Calculated properties

C6H6* + O* → cyclo[CCHCHCHCHCH]* + OH* on the Ru(0001) surface by rev-vdW-DF2 (remark: not checked against measurements) => reaction energy E_rxn, non-interacting separate adsorbates 1.02 eV
reaction Ir(CH2CHCH2)3* + O* → Ir(CH2CHCH2)2(CH2CCH2)* + OH* on the Ir(211) surface by r2SCAN+rVV10//rev-vdW-DF2 (remark: this method puts whole depositions too far uphill) => reaction energy E_rxn, non-interacting separate adsorbates -0.53 eV